Task: estimate the HSE06//r²SCAN+rVV10 result for the removal of one surface atom as SiF2(g) on initially bare Si(111), with adatoms and rest atoms (2×2), after adsorbing 3.9 HF per nm² (1.53 nm² cell) (remark: not checked against measurements; a rebuilt layer, which a real surface needn't reach; an upper bound).
Answer: energy of removal at the most favourable site found, using surface ligands where any are needed 2.24 eV

Q: What does HSE06 hybrid DFT give for Pb-site Re in O3PbZr (space group Pbam) (on the 4h site with 8 O neighbours at a mean 2.73 Å) (remark: spin-orbit coupling matters here, and is left out; less sure for a partly filled d or f shell; the host's gap is unsure)?
A: The charge-state transition level (0/2-) referenced to the VBM is 3.07 eV, the charge-state transition level (0/2-) under the CBM is 0.86 eV, the charge-state transition level (2-/3-) referenced to the VBM is 3.08 eV and the charge-state transition level (2-/3-) under the CBM is 0.84 eV.

Task: estimate the TASK result for interstitial O near the interface of SiO2 on Si(110) (9.3 Å into the Si from interface 1, bonded to 2 Si at charge 0) (remark: one site in one model; shallow levels aren't counted).
Answer: stable defect charge state q from VBM to CBM of Si 0.00 e

Task: estimate the r2SCAN meta-GGA result for a defect pair of Si-site Ga and Si-site vanadium in 4H-CSi (on the hexagonal site of Si and the quasi-cubic site of Si, net spin 1 μB at charge -1 and 2 μB at charge -2) (remark: the pair isn't bound at some charges; this method missed its lab check).
Answer: charge-state transition level (1-/2-) referenced to the VBM 2.36 eV and charge-state transition level (1-/2-) under the CBM 0.25 eV

Task: estimate the LAK on r²SCAN geometries result for an O atom (bonded to 1 Ga and 2 Zn at 1.83 to 1.94 Å) in amorphous Ga-Zn oxide (Ga:Zn = 5:1) (defect-free, quenched sample 5) (remark: such values missed their lab check; a learned potential made the glass).
Answer: electric quadrupole coupling constant C_Q of the O-17 nucleus 4.28 MHz

Task: estimate the G0W0@ωB97X-D3(BJ)//ωB97X-D3(BJ) result for gaseous Pt(OAc) (name: (acetato)platinum) (remark: not checked against measurements).
Answer: binding energy of occupied level 7, counted from the highest, with levels of like energy grouped 9.9 eV, binding energy of occupied level 8, counted from the highest, with levels of like energy grouped 11.2 eV, binding energy of occupied level 9, counted from the highest, with levels of like energy grouped 11.4 eV, binding energy of occupied level 10, counted from the highest, with levels of like energy grouped 11.9 eV, binding energy of occupied level 11, counted from the highest, with levels of like energy grouped 12.2 eV and binding energy of occupied level 12, counted from the highest, with levels of like energy grouped 12.2 eV

Task: estimate the DFT-LDA result for anatase-type TiO2 with Ti-site co-doping by 1 La and 1 P per 16 formula units (lowest arrangement found, stress-free) (remark: the same calculation in r2SCAN+rVV10 missed its lab check; the rutile cell is partly reconstructed; the rutile cell can't hold a distortion that may lower it; these methods wrongly put other TiO2 phases below rutile).
Answer: energy relative to rutile -36.2 meV per formula unit

Q: What does r2SCAN meta-GGA give for Al-site Pd in AlN (net spin 2 μB at charge -1 and 1 μB at charge -2) (remark: this method missed its lab check)?
A: The charge-state transition level (1-/2-) referenced to the VBM is 3.07 eV and the charge-state transition level (1-/2-) under the CBM is 1.83 eV.

Q: What does optB86b-vdW give for a 3-layer GaSe stack with AbbA BaaB AbbA stacking (sites lettered from the bottom, anions in capitals) (remark: not checked against measurements; sensitive to the choice of valence shells)?
A: The interlayer adhesion energy per interface is 18.56 meV Å⁻².

Task: estimate the r2SCAN meta-GGA result for heavily O-doped Si3Ge (P-4m2) with 2.08% substitution on the Si sublattice (7.5×10²⁰ cm⁻³) (ordered alloy, periodic array of neutral dopants, site beside 2 Si and 2 Ge, at the undoped r2SCAN lattice, site symmetry mm2, no spin-orbit coupling) (remark: not checked against measurements; the valence band edge is ill-defined).
Answer: calculated mean height above the valence band edge of the impurity band in the forbidden gap 0.41 eV, calculated minimum energy E_min of the impurity-derived gap states (vs. VBM) 0.21 eV, calculated high-energy edge of the impurity band in the forbidden gap, measured from the top of the valence band 0.73 eV, in-gap impurity band (IB) occupancy 0.0 %, degree of localisation on O of the impurity band in the gap 1 % and total projected weight of the in-gap impurity states on O's neighbors 47 %

Task: estimate the rev-vdW-DF2 result for a 4-atom Mn cluster on monolayer 1T-PtSe2 (lowest form found, unreacted with the surface) (remark: the same calculation in r2SCAN+rVV10 missed its lab check; rests on an intact structure that is metastable against reacting with the surface; its magnetic state differs between methods).
Answer: binding energy per atom relative to free atoms (positive = bound) 2.04 eV

Task: estimate the HSE06 hybrid DFT result for a defect pair of Ga-site Al and Ga-site Be in GaN (charge 0, spin 1/2, about Cs symmetry, nucleus: Be with 3 N at 1.71 Å, part of the defect, 2.68 Å from the atom with the most spin).
Answer: A_iso(⁹Be) 1.21 MHz, axial hyperfine constant (A∥ − a_iso)/2 of the ⁹Be nucleus -0.54 MHz, e²qQ/h (⁹Be) 2.10 MHz, ηQ 0.01, site spin magnetisation (Voronoi-cell integration) 0.006 electrons and PAW-sphere s spin population of the atom -0.001 electrons